compound & case & functional & remark & result \\
\hline
TDMAHf on a bare palladium (111) surface & associative (non-dissociative) adsorption at 0.95 nm⁻² & r²SCAN+rVV10 & - & surface distortion energy 0.10 eV; adsorbate distortion energy 2.86 eV; interaction energy of the strained adsorbate and surface in the distortion/interaction analysis -6.61 eV; E_ads,nl (nonlocal dispersion part of the adsorption energy) -1.40 eV \\
adsorbed H2S on rutile SnO2(110) after fluorination to 4.7 terminal plus 4.7 bridging F per nm² & associative (non-dissociative) adsorption at 0.78 nm⁻² & r²SCAN+rVV10 & - & surface distortion energy 0.04 eV; adsorbate distortion energy 0.00 eV; interaction energy of the strained adsorbate and surface in the distortion/interaction analysis -0.54 eV; E_ads,nl (nonlocal dispersion part of the adsorption energy) -0.15 eV; change in vibrational zero-point energy (ZPE) due to adsorption 0.05 eV; highest normal-mode wavenumber of the adsorbate in the harmonic approximation 2661 1/cm \\
AlMeCl2 adsorbed on α-cristobalite SiO2(101) with 4.9 single silanols per nm² & associative (non-dissociative) adsorption at 0.61 nm⁻² & r²SCAN+rVV10 & - & surface distortion energy 0.44 eV; adsorbate distortion energy 0.38 eV; interaction energy of the strained adsorbate and surface in the distortion/interaction analysis -2.44 eV; E_ads,nl (nonlocal dispersion part of the adsorption energy) -0.24 eV \\
SiMe3(NMe2) adsorbed on hydroxylated monoclinic HfO2(001), with 7.6 bridging OH per nm² & associative (non-dissociative) adsorption at 0.95 nm⁻² & r²SCAN+rVV10 & - & surface distortion energy 0.16 eV; adsorbate distortion energy 0.04 eV; interaction energy of the strained adsorbate and surface in the distortion/interaction analysis -1.17 eV; E_ads,nl (nonlocal dispersion part of the adsorption energy) -0.49 eV \\
Ga(iPr)3 adsorbed on bare Cu(111) & associative (non-dissociative) adsorption at 0.67 nm⁻² & r²SCAN+rVV10 & at best metastable, as a reacted form is lower in r2SCAN+rVV10 & surface distortion energy 0.04 eV; adsorbate distortion energy 0.79 eV; interaction energy of the strained adsorbate and surface in the distortion/interaction analysis -2.17 eV; E_ads,nl (nonlocal dispersion part of the adsorption energy) -0.91 eV \\
H2O on the bare Ta-terminated θ-TaN(0001) surface & associative (non-dissociative) adsorption at 1.12 nm⁻² & r²SCAN+rVV10 & the surface is metastable, as it has a lower form; at best metastable, as a reacted form is lower in r2SCAN+rVV10 & surface distortion energy 0.08 eV; adsorbate distortion energy 0.02 eV; interaction energy of the strained adsorbate and surface in the distortion/interaction analysis -1.03 eV; E_ads,nl (nonlocal dispersion part of the adsorption energy) -0.15 eV; change in vibrational zero-point energy (ZPE) due to adsorption 0.07 eV; highest normal-mode wavenumber of the adsorbate in the harmonic approximation 3720 1/cm \\
aniline adsorbed on Si(100)-(2×1), with one OH and one H on each dimer, and every OH on the same side of the row & associative (non-dissociative) adsorption at 0.85 nm⁻² & r²SCAN+rVV10 & - & surface distortion energy 0.09 eV; adsorbate distortion energy 0.01 eV; interaction energy of the strained adsorbate and surface in the distortion/interaction analysis -0.87 eV; E_ads,nl (nonlocal dispersion part of the adsorption energy) -0.25 eV \\
SiH2(NHtBu)2 adsorbed on Mo(110), with half a layer of O in threefold hollows (2×1) & coverage 0.55 per nm², intact & r²SCAN+rVV10 & at best metastable, as a reacted form is lower in r2SCAN+rVV10 & surface distortion energy 0.14 eV; adsorbate distortion energy 0.52 eV; interaction energy of the strained adsorbate and surface in the distortion/interaction analysis -2.26 eV; E_ads,nl (nonlocal dispersion part of the adsorption energy) -0.88 eV \\
H2S adsorbed on bare TiN(100) & coverage 0.86 per nm², intact & r²SCAN+rVV10 & the program warned about an electronic state & surface distortion energy 0.04 eV; adsorbate distortion energy 0.00 eV; interaction energy of the strained adsorbate and surface in the distortion/interaction analysis -0.61 eV; E_ads,nl (nonlocal dispersion part of the adsorption energy) -0.18 eV; change in vibrational zero-point energy (ZPE) due to adsorption 0.06 eV; highest normal-mode wavenumber of the adsorbate in the harmonic approximation 2639 1/cm \\
tricarbonyl(2,3-dimethylbutadiene)ruthenium adsorbed on hydroxylated anatase TiO2(001), with 4.7 terminal OH per nm² & associative (non-dissociative) adsorption at 0.78 nm⁻² & r²SCAN+rVV10 & the real surface's reconstruction is left out & surface distortion energy 0.03 eV; adsorbate distortion energy 0.02 eV; interaction energy of the strained adsorbate and surface in the distortion/interaction analysis -0.83 eV; E_ads,nl (nonlocal dispersion part of the adsorption energy) -0.49 eV \\
CF3COOH adsorbed on 4H-SiC(0001) with monolayer OH termination of the top Si atoms & associative (non-dissociative) adsorption at 1.02 nm⁻² & r²SCAN+rVV10 & an idealized termination & surface distortion energy 0.19 eV; adsorbate distortion energy 0.07 eV; interaction energy of the strained adsorbate and surface in the distortion/interaction analysis -0.98 eV; E_ads,nl (nonlocal dispersion part of the adsorption energy) -0.22 eV \\
AlMe2Cl adsorbed on bare amorphous InGaZnO4 & associative (non-dissociative) adsorption at 0.86 nm⁻² & r²SCAN+rVV10 & one small patch, and a learned potential made the glass; at best metastable, as a reacted form is lower in r2SCAN+rVV10 & surface distortion energy 0.60 eV; adsorbate distortion energy 0.91 eV; interaction energy of the strained adsorbate and surface in the distortion/interaction analysis -4.54 eV; E_ads,nl (nonlocal dispersion part of the adsorption energy) -0.29 eV \\
CH4 adsorbed on β-Si3N4(0001) with 6.0 F and 6.0 NH per nm² & coverage 0.67 per nm², intact & r²SCAN+rVV10 & - & surface distortion energy 0.00 eV; adsorbate distortion energy 0.00 eV; interaction energy of the strained adsorbate and surface in the distortion/interaction analysis -0.19 eV; E_ads,nl (nonlocal dispersion part of the adsorption energy) -0.12 eV; change in vibrational zero-point energy (ZPE) due to adsorption 0.05 eV; highest normal-mode wavenumber of the adsorbate in the harmonic approximation 3148 1/cm \\
HexSH adsorbed on hydroxylated α-Al2O3(0001), with 15.3 bridging OH per nm² & associative (non-dissociative) adsorption at 0.73 nm⁻² & r²SCAN+rVV10 & - & surface distortion energy 0.02 eV; adsorbate distortion energy 0.06 eV; interaction energy of the strained adsorbate and surface in the distortion/interaction analysis -0.89 eV; E_ads,nl (nonlocal dispersion part of the adsorption energy) -0.43 eV \\
SiH3Cl adsorbed on hydroxylated monoclinic ZrO2(-111), with 4.5 bridging OH per nm² & coverage 0.75 per nm², intact & r²SCAN+rVV10 & a bond of the surface opens & surface distortion energy 1.29 eV; adsorbate distortion energy 2.49 eV; interaction energy of the strained adsorbate and surface in the distortion/interaction analysis -5.39 eV; E_ads,nl (nonlocal dispersion part of the adsorption energy) -0.35 eV; change in vibrational zero-point energy (ZPE) due to adsorption 0.08 eV; highest normal-mode wavenumber of the adsorbate in the harmonic approximation 2123 1/cm \\
dicobalt hexacarbonyl tert-butylacetylene adsorbed on AlN(0001), with NH2 on three in four of the top Al atoms and NH3 on the rest & coverage 1.00 per nm², intact & r²SCAN+rVV10 & the slab has an unscreened polarization field & surface distortion energy 0.03 eV; adsorbate distortion energy 0.02 eV; interaction energy of the strained adsorbate and surface in the distortion/interaction analysis -0.92 eV; E_ads,nl (nonlocal dispersion part of the adsorption energy) -0.66 eV \\
Pt(MeCp)Me3 adsorbed on bare Ge(100), with buckled dimers (p(2×2)) & associative (non-dissociative) adsorption at 0.78 nm⁻² & r²SCAN+rVV10 & partly dissociated, with a bond stretched by over 18%; at best metastable, as a reacted form is lower in r2SCAN+rVV10 & surface distortion energy 1.13 eV; adsorbate distortion energy 3.20 eV; interaction energy of the strained adsorbate and surface in the distortion/interaction analysis -6.01 eV; E_ads,nl (nonlocal dispersion part of the adsorption energy) -0.68 eV \\
trifluoroacetylacetone (enol) adsorbed on bare Co(0001) & associative (non-dissociative) adsorption at 1.19 nm⁻² & r²SCAN+rVV10 & - & surface distortion energy 0.25 eV; adsorbate distortion energy 2.37 eV; interaction energy of the strained adsorbate and surface in the distortion/interaction analysis -4.23 eV; E_ads,nl (nonlocal dispersion part of the adsorption energy) -0.79 eV \\
1,2,4-triazole adsorbed on Si0.5Ge0.5(100)-(2×1), with one H on each dimer atom & coverage 0.82 per nm², intact & r²SCAN+rVV10 & one random arrangement of the alloy & surface distortion energy 0.01 eV; adsorbate distortion energy 0.00 eV; interaction energy of the strained adsorbate and surface in the distortion/interaction analysis -0.31 eV; E_ads,nl (nonlocal dispersion part of the adsorption energy) -0.17 eV \\
HBr on a free-standing WSe2 monolayer & associative (non-dissociative) adsorption at 0.66 nm⁻² & r²SCAN+rVV10 & - & surface distortion energy 0.00 eV; adsorbate distortion energy 0.00 eV; interaction energy of the strained adsorbate and surface in the distortion/interaction analysis -0.18 eV; E_ads,nl (nonlocal dispersion part of the adsorption energy) -0.11 eV; change in vibrational zero-point energy (ZPE) due to adsorption 0.02 eV; highest normal-mode wavenumber of the adsorbate in the harmonic approximation 2468 1/cm \\
pyridine adsorbed on bare β-Mo2N(001) & associative (non-dissociative) adsorption at 0.69 nm⁻² & r²SCAN+rVV10 & the surface is metastable, as it has a lower form & surface distortion energy 0.75 eV; adsorbate distortion energy 1.60 eV; interaction energy of the strained adsorbate and surface in the distortion/interaction analysis -5.40 eV; E_ads,nl (nonlocal dispersion part of the adsorption energy) -0.63 eV \\
pyridine adsorbed on Ru(0001), with a quarter layer of O in hcp hollows (2×2) & coverage 0.99 per nm², intact & r²SCAN+rVV10 & - & surface distortion energy 0.10 eV; adsorbate distortion energy 0.02 eV; interaction energy of the strained adsorbate and surface in the distortion/interaction analysis -1.72 eV; E_ads,nl (nonlocal dispersion part of the adsorption energy) -0.45 eV \\
clean RuAl(110) with adsorbed CH4 & associative (non-dissociative) adsorption at 1.00 nm⁻² & r²SCAN+rVV10 & - & surface distortion energy 0.02 eV; adsorbate distortion energy 0.02 eV; interaction energy of the strained adsorbate and surface in the distortion/interaction analysis -0.30 eV; E_ads,nl (nonlocal dispersion part of the adsorption energy) -0.14 eV; change in vibrational zero-point energy (ZPE) due to adsorption 0.01 eV; highest normal-mode wavenumber of the adsorbate in the harmonic approximation 3154 1/cm \\
H2O2 on an otherwise clean Rh(111) surface & associative (non-dissociative) adsorption at 1.01 nm⁻² & r²SCAN+rVV10 & at best metastable, as a reacted form is lower in r2SCAN+rVV10 & surface distortion energy 0.03 eV; adsorbate distortion energy 0.02 eV; interaction energy of the strained adsorbate and surface in the distortion/interaction analysis -0.84 eV; E_ads,nl (nonlocal dispersion part of the adsorption energy) -0.21 eV; change in vibrational zero-point energy (ZPE) due to adsorption 0.02 eV; highest normal-mode wavenumber of the adsorbate in the harmonic approximation 3614 1/cm \\